DFT results

Q: What does HSE06 give for substitutional arsenic on the oxygen site (As_O) in α-Al2O3 (charge 0, spin 1/2, about C2 symmetry, nucleus: O with 4 Al at 1.86 to 2.05 Å, 2.74 Å from the atom with the most spin, mean of 2 alike)?
A: The isotropic ¹⁷O hyperfine coupling a is -12.3 MHz, the axial ¹⁷O hyperfine coupling b (A∥ = a + 2b) is -4.47 MHz, the quadrupole coupling eQVzz/h of ¹⁷O is 3.50 MHz, the field-gradient asymmetry η is 0.20, the net spin on the atom (in its Voronoi cell) is 0.030 electrons and the net s spin on the atom (in its PAW sphere) is 0.002 electrons.

Task: estimate the LAK + Landauer transport result for the Ta-doped Σ5 (001) twist grain boundary of bcc Mo (substitutional at Mo site, 1.01 solute atoms/nm²) (remark: the same calculation in r2SCAN missed its lab check on pure metals' clean boundaries; may not be converged).
Answer: specific resistance added to the clean boundary's 0.020 fΩ m², specific resistance 1.21 fΩ m², mean electron reflection probability 59.0 % and Landauer conductance per area 0.4896 ×10¹⁵ S/m²

Task: estimate the r²SCAN+rVV10 result for a free-standing (101) film of 6 cation layers cut from polar orthorhombic (Pca21) ZrO2 (polar axis c, with 1 × (OH⁻ added on the positive face and H⁺ added on the negative face) per 37 Å² cell) (remark: not checked against measurements).
Answer: effective coordination number in cation layer 1 (counted from the polarization's positive face) 5.2, effective coordination number in cation layer 2 (counted from the polarization's positive face) 6.7, effective coordination number in cation layer 3 (counted from the polarization's positive face) 6.8, effective coordination number in cation layer 4 (counted from the polarization's positive face) 6.7, effective coordination number in cation layer 5 (counted from the polarization's positive face) 6.4 and effective coordination number in cation layer 6 (counted from the polarization's positive face) 5.0

Task: estimate the PBEsol result for a single adsorbed Al atom on Al(111) surface-alloyed with In to 25% of the top layer (remark: the same calculation in r2SCAN+rVV10 missed its lab check on metal adatoms; the added element's arrangement is assumed).
Answer: adsorption energy from the free atom (negative if bound) -3.167 eV

Task: estimate the r²SCAN result for a substitutional nitrogen impurity (N_O) in an amorphous oxide of In and Ga in the atomic ratio 3:1 (site: O, original bond lengths: O–Ga 1.84 and 1.98 Å, O–In 2.24 and 2.43 Å) (remark: a learned potential made the glass; not checked against measurements, and a related check on crystals missed; the RPA puts such levels lower in energy; one site in one model).
Answer: transition level below conduction band (+1/-1) 0.16 eV

Q: What does rev-vdW-DF2//r²SCAN+rVV10 give for the reaction HfCl4 → HfCl3* + Cl* at a full inhibitor layer of butanethiol (bound by BuSH → C4H9S* + H*; 2.5 per nm²) on bare (100) face of TiC (in-plane cell area 1.21 nm²) (remark: not checked against measurements; an unconfirmed saddle)?
A: The transition-state energy (relative to the separated reactants) is -1.43 eV, the activation barrier (from the adsorbed state) is 0.93 eV and the shift of the transition-state energy by the inhibitor (inhibited less uninhibited surface, each at its best site) is -0.49 eV.

Task: estimate the r²SCAN+rVV10 result for the reaction MoCl5 → MoCl4* + Cl* at a full inhibitor layer of acetylacetone (enol) (bound by Hacac → C5H7O2* + ½ H2; 2.5 per nm²) on bare Ru(0001) slab (in-plane cell area 1.57 nm²) (remark: not checked against measurements; the inhibitors move aside, over an unknown barrier).
Answer: reaction energy (from the separated reactants to the adsorbed products) -3.89 eV

Q: What does RPBE//rev-vdW-DF2 give for the conversion of adsorbed CHCH(CH)O and adsorbed oxygen into adsorbed CHCH(C)O and adsorbed OH on Ir(211)?
A: The activation barrier from the separately adsorbed reactants is 1.85 eV.